crystal & symmetry & functional & absorption of a small sphere in water (400 to 700 nm) [μm²/μm³] & absorption of a small sphere in water (700 to 1350 nm) [μm²/μm³] \\
\hline
monoclinic AgSnSe & P2$_1$/c, no. 14 & r2SCAN+rVV10 & 11 & 5.6 \\
tetragonal Ti$_2$PdSn & P4/mmm, no. 123 & r²SCAN & 18 & 5.8 \\